## AuPTe (space group Cm), -2.4% strain applied along the [010] axis
MGGAC results
average DOS within approximately ±0.2 eV of the Fermi level: 0.253 states/eV per atom

## Fe2La2SiGe3 (space group P1)
HSE06 results
average DOS within approximately ±0.4 eV of the Fermi level: 0.361 states/eV per atom